We ran r²SCAN on Y2Pt2Pb in P4/mbm, no. 127 and found that its mean atomic volume is 22.5 Å³ per atom.
We ran r²SCAN on RbKAgPS4 in I-4, no. 82 and found that its density is 3.06 g/cc.